Calculated properties

SCAN+rVV10 gives Ba1 Br6 Cs1 K1 Mn1 (P3m1) (remark: doubtful: it includes the strain energy of another functional's geometry) a mixing enthalpy with respect to P3̄m1 Cs₂BaMnBr₆ and P3̄m1 K₂BaMnBr₆ of 1.454 meV atom⁻¹.